First-principles data

| formula | system | method | remark | result |
|---|---|---|---|---|
| Cu at the symmetric tilt GB in hcp Ru with boundary plane (10-12) and tilt axis [1-210] | on Ru sites, solute coverage 1.46 atoms/nm² | r2SCAN + Landauer transport | this method missed its lab check on pure metals' clean boundaries; may not be converged | added area-specific resistance vs. the undoped boundary -0.010 fΩ m²; area-normalized resistance 0.535 fΩ m²; electron reflection coefficient R (mean) 48.2 %; conductance per area from the Landauer formula 0.9021 ×10¹⁵ S/m² |
| amorphous InGaZnO4 (cooled at 3 K/ps) | O atom (bonded to 2 In and 1 Zn; 3.55 Å from the defect) at an O vacancy (charge +2; the missing O was bonded to 2 Ga and 2 Zn; nearest metals Ga at 2.1 Å, Zn at 2.2 Å, Zn at 2.3 Å, Ga at 2.3 Å and In at 3.4 Å) | r²SCAN | not checked against measurements; a learned potential made the glass; without the cell's charged background, about 0.2 eV higher per unit of positive charge; with the core hole its sign may differ | O 1s binding energy shift in the initial-state approximation, relative to the O mean in the pristine film -0.16 eV; O 1s binding energy shift without final-state effects, relative to the same atom in the absence of the defect -0.19 eV |
| H-passivated Si(111) (one H per top-layer Si) after substitution of F for H at 5.2 nm⁻² | recoil ejection of SiF from the surface, surface-normal impulse toward the vacuum on all of SiF, linked to the slab by 3 Si–Si bonds, its Si located 1.62 Å below the uppermost atom, 1.15 nm² cell at 0 K | r²SCAN | this method missed its lab check on differences between elements' cohesive energies | neutral SiF removal energy at frozen geometry 6.17 eV |
| isolated neutral Al–Ru diatomic system | zero of energy at infinitely separated atoms, lowest electronic state obtained | scalar-relativistic PBE0 | not checked against measurements | energy relative to the separated atoms at R = 0.2 Å 10428.8 eV; energy relative to the separated atoms at R = 0.25 Å 6390.6 eV; energy relative to the separated atoms at R = 0.3 Å 4178.8 eV; energy relative to the separated atoms at R = 0.35 Å 2893.9 eV; energy relative to the separated atoms at R = 0.4 Å 2081.8 eV; energy relative to the separated atoms at R = 0.45 Å 1500.6 eV |
| Al_6 cluster on the clean GaN(10-10) surface | prior to any reaction with the substrate | PBEsol | the same calculation in r2SCAN+rVV10 missed its lab check; a larger cell may hold a lower, longer shape; the flat form isn't level | energy of the heaped or upright form less the flat-lying form 0.85 eV |
| gas-phase ion-pair formation e⁻ + SnMeI2 → SnMeI⁺ + I⁻ + e⁻ | - | B2GP-PLYP-D3(BJ)//ωB97X-D3(BJ) | not checked against measurements | 0 K thermochemical limit for the reaction 6.75 eV |
| clean W(110) | O atom (in C2H4O; bonded to H and C, and to W of the surface) of reacted acetic acid (split into C2H4O (on W) and O (on W)), θ = 0.88 nm⁻² | PBEsol ΔSCF on r2SCAN+rVV10 geometries | not checked against measurements; other products may be lower | XPS chemical shift of O 1s vs. O bonded to H and C in the free AcOH molecule, corrected by adding the adsorbate-free surface's work function -2.28 eV |
| SiO2(101) (α-cristobalite, 4.9 single silanols/nm²) | band of the Si-O stretch of O bonded to Hf and Si (mixed with the Hf-O stretch of O bonded to Hf and Si; one mode per cell) at the reacting site before the step O-HfCl3* + NH3 → O-HfCl2(NH2)* + HCl (earlier: HfCl4 binds at O-H and loses Cl as HCl), 1.6 nm² surface cell | r2SCAN+rVV10 | such values missed their lab check in r2SCAN+rVV10 | vibrational frequency in the harmonic approximation 1029 cm-1; vibrational wavenumber in the harmonic approximation with hydrogen exchanged for deuterium 1031 cm-1 |